First-principles data

compound	case	method	remark	A_iso(¹¹⁵In) [MHz]	anisotropic ¹¹⁵In hyperfine interaction constant b (A∥ = a + 2b) [MHz]
bixbyite indium(III) oxide	H_i-O_i associate, charge 0, spin 1/2, about C1 symmetry, nucleus: In with 6 O at 2.13 to 2.21 Å, 2.13 Å from the atom with the most spin	r²SCAN on HSE06 geometries	this charge is never the stable one; the isotropic part lacks core polarization	-135	1.36